{"formula": "orthorhombic TiPd₅ (010)", "sg": "Cmmm", "xc": "the study of adsorption in BEEF-vdW (on RPBE's structures)", "spread of the adsorption energy of H over BEEF-vdW's ensemble [eV]": 0.14, "spread of the adsorption energy of CO over BEEF-vdW's ensemble [eV]": 0.24, "spread of the adsorption energy of H less that of CO over BEEF-vdW's ensemble [eV]": 0.13}
{"formula": "hexagonal ScNi₅ (101̄0)", "sg": "P6/mmm", "xc": "the study of adsorption in BEEF-vdW (on RPBE's structures)", "spread of the adsorption energy of H over BEEF-vdW's ensemble [eV]": 0.09, "spread of the adsorption energy of S over BEEF-vdW's ensemble [eV]": 0.15, "spread of the adsorption energy of H less that of S over BEEF-vdW's ensemble [eV]": 0.15}
{"formula": "trigonal Co₂Ni₇ (0001)", "sg": "P3̄1m", "xc": "the study of adsorption in BEEF-vdW (on RPBE's structures)", "spread of the adsorption energy of H over BEEF-vdW's ensemble [eV]": 0.08, "spread of the adsorption energy of S over BEEF-vdW's ensemble [eV]": 0.17, "spread of the adsorption energy of H less that of S over BEEF-vdW's ensemble [eV]": 0.13}
{"formula": "rhombohedral Fe₄CoAl₂ (112̄0)", "sg": "R3̄m", "xc": "the study of adsorption in BEEF-vdW (on RPBE's structures)", "spread of the adsorption energy of H over BEEF-vdW's ensemble [eV]": 0.07, "spread of the adsorption energy of S over BEEF-vdW's ensemble [eV]": 0.14, "spread of the adsorption energy of H less that of S over BEEF-vdW's ensemble [eV]": 0.12}
{"formula": "trigonal HfTeSe (0001)", "sg": "P3m1", "xc": "the study of adsorption in BEEF-vdW (on RPBE's structures)", "spread of the adsorption energy of H over BEEF-vdW's ensemble [eV]": 0.09}
{"formula": "Hf3AlO", "sg": "Cmcm", "case": "(130) surface, slab: large", "xc": "the study of adsorption in BEEF-vdW (on RPBE's structures)", "spread of the adsorption energy of H over BEEF-vdW's ensemble [eV]": 0.08}
{"formula": "B20 cobalt monosilicide (100)", "xc": "the study of adsorption in BEEF-vdW (on RPBE's structures)", "spread of the adsorption energy of H over BEEF-vdW's ensemble [eV]": 0.09, "spread of the adsorption energy of CO over BEEF-vdW's ensemble [eV]": 0.13, "spread of the adsorption energy of H less that of CO over BEEF-vdW's ensemble [eV]": 0.07}
{"formula": "trigonal CuRu₂O₆ (101̄0)", "sg": "P321", "xc": "the study of adsorption in BEEF-vdW (on RPBE's structures)", "spread of the adsorption energy of H over BEEF-vdW's ensemble [eV]": 0.16, "spread of the adsorption energy of S over BEEF-vdW's ensemble [eV]": 0.37, "spread of the adsorption energy of H less that of S over BEEF-vdW's ensemble [eV]": 0.28}
{"formula": "Ti5VC3", "sg": "C2/m", "case": "(001) surface, slab: large", "xc": "the study of adsorption in BEEF-vdW (on RPBE's structures)", "spread of the adsorption energy of H over BEEF-vdW's ensemble [eV]": 0.09}
{"formula": "Cu4AuZn", "sg": "P21/m", "case": "(010) surface, slab: large", "xc": "the study of adsorption in BEEF-vdW (on RPBE's structures)", "spread of the adsorption energy of H over BEEF-vdW's ensemble [eV]": 0.09, "spread of the adsorption energy of S over BEEF-vdW's ensemble [eV]": 0.16, "spread of the adsorption energy of H less that of S over BEEF-vdW's ensemble [eV]": 0.13}
{"formula": "tetragonal Fe₅Ni₇ (113)", "sg": "P4/mmm", "case": "slab: large", "xc": "the study of adsorption in BEEF-vdW (on RPBE's structures)", "spread of the adsorption energy of H over BEEF-vdW's ensemble [eV]": 0.07}
{"formula": "monoclinic Sc₃ZrO (100)", "sg": "Cm", "xc": "the study of adsorption in BEEF-vdW (on RPBE's structures)", "spread of the adsorption energy of H over BEEF-vdW's ensemble [eV]": 0.10}
{"formula": "trigonal Fe₃Al₂Si (101̄2)", "sg": "P3̄m1", "xc": "the study of adsorption in BEEF-vdW (on RPBE's structures)", "spread of the adsorption energy of H over BEEF-vdW's ensemble [eV]": 0.08, "spread of the adsorption energy of N over BEEF-vdW's ensemble [eV]": 0.33, "spread of the adsorption energy of H less that of N over BEEF-vdW's ensemble [eV]": 0.31}
{"formula": "fcc lanthanum (100)", "sg": "Fm3̄m", "xc": "the study of adsorption in BEEF-vdW (on RPBE's structures)", "spread of the adsorption energy of H over BEEF-vdW's ensemble [eV]": 0.12, "spread of the adsorption energy of CO over BEEF-vdW's ensemble [eV]": 0.37, "spread of the adsorption energy of H less that of CO over BEEF-vdW's ensemble [eV]": 0.34}
{"formula": "orthorhombic Mg₂HfIn₃ (010)", "sg": "Cmmm", "xc": "the study of adsorption in BEEF-vdW (on RPBE's structures)", "spread of the adsorption energy of H over BEEF-vdW's ensemble [eV]": 0.19}
{"formula": "ε-Ti2N", "sg": "P42/mnm", "case": "(110) surface", "xc": "the study of adsorption in BEEF-vdW (on RPBE's structures)", "spread of the adsorption energy of H over BEEF-vdW's ensemble [eV]": 0.11}